Calculated properties

Compound; Space group; System; Theory; Remark; Result
K4HClBr2; No. 10; -; HISS; -; "computed largest E_g near the Fermi energy 5.231 eV; computed E_gap (HOMO-LUMO) 5.231 eV"
Cd5B3O9Cl; No. 8; -; M08-HX; -; "computed largest E_g near the Fermi energy 6.576 eV; computed E_gap (HOMO-LUMO) 6.576 eV"
InCaCl3; No. 63; Pb_{In}, substituted fraction x = 1/6; DD-RSH-CAM; doubtful; computed largest E_g near the Fermi energy 2.340 eV
HgCdMgTe3; No. 115; Mg_{Hg}^{0} (site 2 of 2), cell size N_atoms = 24; DFT (PBEsol); -; "computed largest E_g near the Fermi energy 0.860 eV; computed E_gap (HOMO-LUMO) 0.860 eV"